Calculated properties

Within DFT (LDA), tetragonal Hf1 O3 Sr1 in P4/mbm is found to have a calculated band gap of 3.69 eV. Experiment gives Hf1 O3 Sr1 (cubic perovskite, Pm-3m) a band gap of 6.1 eV.